First-principles data

crystal, system, functional, remark, ground-state partial charge on scandium from Bader analysis [e], shift in the QTAIM atomic charge of Sc from its value in the defect-free crystal [e]
cubic scandia, "(V(O) + V(Sc)) complex, charge -3, on the Sc site with 6 O at 2.12 Å, atom: Sc with 5 O at 2.07 to 2.23 Å, 2.0 Å from the defect", r²SCAN, the vacancy's electrons may be shared out unevenly, 1.56, -0.51